{"compound": "CuAl3P2Se2", "space_group": "P-4m2", "method": "HSE06 with spin-orbit coupling where it matters, at 300 K", "HSE06 density-of-states hole mass m_dh [m₀]": 1.26}
{"compound": "CuZn2AlSe4", "space_group": "I-42m", "method": "HSE06 with spin-orbit coupling where it matters, at 300 K", "HSE06 density-of-states hole mass m_dh [m₀]": 0.75}
{"compound": "SrCaSn", "space_group": "Pnma", "method": "HSE06 with spin-orbit coupling where it matters, at 300 K", "HSE06 density-of-states hole mass m_dh [m₀]": 0.81}
{"compound": "HgBeTe2", "space_group": "I-42d", "method": "HSE06 with spin-orbit coupling where it matters, at 300 K", "HSE06 density-of-states hole mass m_dh [m₀]": 0.57}
{"compound": "Cd3BeS4", "space_group": "I-42m", "method": "HSE06 with spin-orbit coupling where it matters, at 300 K", "HSE06 density-of-states hole mass m_dh [m₀]": 1.01}
{"compound": "BeSnP2", "space_group": "I-42d", "method": "HSE06 with spin-orbit coupling where it matters, at 300 K", "HSE06 density-of-states hole mass m_dh [m₀]": 0.45}
{"compound": "Cu2HgSnTeSe3", "space_group": "Cm", "method": "HSE06 with spin-orbit coupling where it matters, at 300 K", "HSE06 density-of-states hole mass m_dh [m₀]": 0.48}
{"compound": "CaAl2Si2-type BaMg2As2", "method": "HSE06 with spin-orbit coupling where it matters, at 300 K", "HSE06 density-of-states hole mass m_dh [m₀]": 0.60}
{"compound": "Ag2SnTeSe2", "space_group": "Cmc2_1", "method": "HSE06 with spin-orbit coupling where it matters, at 300 K", "HSE06 density-of-states hole mass m_dh [m₀]": 0.62}
{"compound": "Cu2BeGeTe4", "space_group": "I-4", "method": "HSE06 with spin-orbit coupling where it matters, at 300 K", "HSE06 density-of-states hole mass m_dh [m₀]": 0.43}
{"compound": "Ag2HgSnTe2Se2", "space_group": "C2", "system": "carriers: holes", "method": "HSE06 with spin-orbit coupling where it matters, at 300 K", "HSE06 density-of-states hole mass m_dh [m₀]": 0.39}
{"compound": "Er3Cu3Sb4", "space_group": "I-43d", "method": "HSE06 with spin-orbit coupling where it matters, at 300 K", "remark": "without spin-orbit coupling", "HSE06 density-of-states hole mass m_dh [m₀]": 3.58}
{"compound": "AgCuZnSnTe4", "space_group": "I-4", "method": "HSE06 with spin-orbit coupling where it matters, at 300 K", "HSE06 density-of-states hole mass m_dh [m₀]": 0.37}
{"compound": "BeP2", "space_group": "C2/c", "method": "HSE06 with spin-orbit coupling where it matters, at 300 K", "HSE06 density-of-states hole mass m_dh [m₀]": 0.66}
{"compound": "Cu2In2TeS3", "space_group": "C2", "method": "HSE06 with spin-orbit coupling where it matters, at 300 K", "HSE06 density-of-states hole mass m_dh [m₀]": 0.77}
{"compound": "2H-WS2", "space_group": "P63/mmc", "system": "carriers: holes", "method": "HSE06 with spin-orbit coupling where it matters, at 300 K", "HSE06 density-of-states hole mass m_dh [m₀]": 0.62}
{"compound": "CuAlSiSe4", "space_group": "I-4", "method": "HSE06 with spin-orbit coupling where it matters, at 300 K", "HSE06 density-of-states hole mass m_dh [m₀]": 4.42}
{"compound": "SrDyCuSe3", "space_group": "Pnma", "method": "HSE06 with spin-orbit coupling where it matters, at 300 K", "remark": "without spin-orbit coupling", "HSE06 density-of-states hole mass m_dh [m₀]": 1.33}
{"compound": "ReAlGe", "space_group": "I4mm", "method": "HSE06 with spin-orbit coupling where it matters, at 300 K", "HSE06 density-of-states hole mass m_dh [m₀]": 0.52}
{"compound": "Ho2CuGe4O12", "space_group": "P-1", "method": "HSE06 with spin-orbit coupling where it matters, at 300 K", "remark": "without spin-orbit coupling", "HSE06 density-of-states hole mass m_dh [m₀]": 2.80}
{"compound": "Ge5Te6", "space_group": "P-31c", "system": "carriers: holes", "method": "HSE06 with spin-orbit coupling where it matters, at 300 K", "HSE06 density-of-states hole mass m_dh [m₀]": 0.93}
{"compound": "BaCu2SnSe4", "space_group": "Ama2", "method": "HSE06 with spin-orbit coupling where it matters, at 300 K", "HSE06 density-of-states hole mass m_dh [m₀]": 1.03}
{"compound": "CuBS2", "space_group": "I-42d", "method": "HSE06 with spin-orbit coupling where it matters, at 300 K", "HSE06 density-of-states hole mass m_dh [m₀]": 0.89}
{"compound": "CuGa2AsS2", "space_group": "I-4m2", "method": "HSE06 with spin-orbit coupling where it matters, at 300 K", "HSE06 density-of-states hole mass m_dh [m₀]": 0.77}